Calculated properties

Q: What does rev-vdW-DF2 give for MoO2I2* → MoOI2* + O* on Mo(321) precovered with 5.4 I/nm² (in-plane cell area 1.11 nm²) (remark: the barrier may be far too high, as the path may not begin at the reactant's lowest pose)?
A: The breaking Mo-O bond distance at the TS is 2.55 angstrom, the absolute value of the transition-state imaginary frequency, frozen slab is 82 cm⁻¹, the net QTAIM charge on the adsorbate in the transition state is -1.85 e and the ΔZPE‡ (forward) is -0.01 eV.